Crystal & Symmetry & Case & Theory & Remark & ΔE_sub [eV] \\
\hline
A15 V3Au & Pm-3n & substitutional Mo impurity at the Au site, substituted fraction x = 1/8 & r2SCAN+SOC & - & -0.14 \\
Sc2S2Se & Immm & substitutional Y impurity at the Sc site, substituted fraction x = 1/18 & r2SCAN+D3(BJ) & - & -0.36 \\
SbTeBr & P3m1 & substitutional S impurity at the Te site, substituted fraction x = 1/9 & r2SCAN+D3(BJ) & - & -0.11 \\
Tl2Pb2Se3 & P-1 & substitutional In impurity at the Pb site, substituted fraction x = 1/8 & r2SCAN & doubtful: it includes the strain energy of another functional's geometry & 0.57 \\
Zn3Ga2Se6 & R3 & substitutional In impurity at the Zn site, substituted fraction x = 1/9 & PET-OMAD-S (machine-learned potential) & - & 0.66 \\
CuInGe2O6 & R3 & Pb substituting for Cu, 1 in 4 & LAK & doubtful: it includes the strain energy of another functional's geometry & 0.92 \\
Ta2PdS6 & C2/m & substitutional W impurity at the Ta site, substituted fraction x = 1/6 & r2SCAN+SOC & doubtful: it includes the strain energy of another functional's geometry & 2.03 \\
Zr3Nb2CN4 & Cm & substitutional W impurity at the Nb site (next to 3 C and 3 N), substituted fraction x = 1/6 & HSE06 & doubtful: it includes the strain energy of another functional's geometry & 1.94 \\